| Formula | Symmetry | Theory | ρ [g/cm³] | E_hull (compound itself excluded from the hull) [meV atom⁻¹] | E_coh [eV/atom] |
|---|---|---|---|---|---|
| orthorhombic GaCuK2P2 | #51 | r2SCAN+rVV10 | 3.26 | 7 | 3.18 |